Task: estimate the r2SCAN result for Fe2Sb2O7 [#12] (remark: not the ground state).
Answer: magnetic moment 0.74 μB/atom

Q: What does CHGNet 0.3.0 (machine-learned potential) give for Au2CrO2 [#164] (-1% biaxial strain in the (0001) plane)?
A: The volume is 13.7 Å³/atom.

Task: estimate the PBEsol result for CaLa2Ga3 [P4/mmm] (-2.4% uniaxial strain along [001]) (remark: without LO-TO splitting).
Answer: highest zone-center phonon 183 cm-1

Task: estimate the PBEsol result for In4N3P [#6].
Answer: volume 17.6 Å³/atom

Q: What does r2SCAN give for Ta2VCN2 [Cm]?
A: The formation energy is -0.98 eV/atom.

Task: estimate the PBEsol result for magnesium silicon nitride [#8].
Answer: formation energy -1.14 eV/atom

Task: estimate the HSE06 result for La2MnFeO6 [#148].
Answer: calculated band gap 1.42 eV

Q: What does MACE-MPA-0 (machine-learned potential) give for Y2Ag2TeSSe2 [Cm]?
A: The formation energy is -1.19 eV/atom.

Q: What does PBEsol give for Cu2HfSTe2 [#12] (remark: doubtful: the gap is so narrow that the bands may be inverted)?
A: The hole mass (harmonic mean over directions) is 0.250 m_e.

Q: What does SevenNet-0+D3(BJ) (machine-learned potential) give for As2OSe2 [#4]?
A: The volume is 21.2 Å³/atom.

Task: estimate the DD-r2SCANH result for ordered AlSi0.25Ge0.75P [#8] (+1% biaxial strain in the (001) plane).
Answer: calculated band gap 1.27 eV

Task: estimate the PBEsol result for La2YTl3S3TeSe2 [P1].
Answer: bulk modulus 39 GPa